First-principles data

Compound, Space group, System, Functional, Remark, Result
Sr3CaS4, P4/mmm, -, DD-RSH-CAM, -, calculated direct band gap 3.995 eV
Al3N2P, Cmc21, on the lattice of Ga3N2P, HSE06 hybrid DFT, -, calculated bandgap 3.6 eV
C₁₀H₈Cl₂AgI₂N₂, P-1, (001) plane strained biaxially by -3.6%, r2SCAN+D3(BJ)-ATM, -, V/N 13 Å³/atom
CrFe2Rh, I-4m2, -, DFT (PBEsol), doubtful, V/N 12 Å³/atom